Computed values

| crystal | space group | method | D$_{calc}$ [g/cm³] | E$_{compound}$ − E$_{competing}$ phases [meV per atom] | E$_{coh}$ per atom [eV per atom] | density of states at the Fermi level [per eV per atom] |
|---|---|---|---|---|---|---|
| Ga$_{3}$LaPd | I$\bar{4}$m2, #119 | r²SCAN+rVV10 | 7.77 | 47 | 4.33 | 0.37 |